Simulation summary

formula; space group; system; functional; density of states N(E) averaged over approximately EF ± 0.2 eV [states/eV per atom]
W2Mo5(001) surface; C2/m, #12; thickness t = 15.5 Å; GGA-PBE; 0.735
TiVC2(110) surface; P4/mmm, #123; thickness t = 8.4 Å; GGA-PBEsol; 0.321